[TM] Ir2AlGaO8 in Imm2 (remark: doubtful: it includes the strain energy of another functional's geometry): formation energy referenced to the I41md phases of IrGaO4 and IrAlO4 = 2.663 meV per atom